## C49 HfGe$_2$, uniaxial [001] strain of -2%
r2SCAN+SOC results
density of states N(E) averaged over approximately E$_F$ ± 0.2 eV: 0.277 states/eV per atom

## CaBaGe$_4$S$_{10}$ in No. 1
GGA-PBEsol results
lowest optical-branch frequency at the BZ center (negative for an imaginary mode): 45.14 1/cm